Task: estimate the r2SCAN result for an In atom (bonded to 5 O; 3.15 Å from the defect) at interstitial H (charge -1; as a hydroxyl; nearest metals Ga at 2.5 Å, Zn at 2.7 Å, In at 2.8 Å, In at 3.1 Å and In at 3.1 Å) in amorphous InGaZnO4 of low density (4.75 g/cm³) (remark: such values missed their lab check, which had only other elements; a learned potential made the glass; metals trap two of the electrons, and in HSE06 such forms are almost never as stable as charge +1; includes a lasting rearrangement of the glass).
Answer: quadrupole coupling C_Q of ¹¹⁵In 299 MHz and field-gradient asymmetry η 0.60